DFT results

Within r2SCAN, monoclinic Cs2Ca2HfNb2O10 (space group No. 14) is found to have a computed E_gap of 3.15 eV.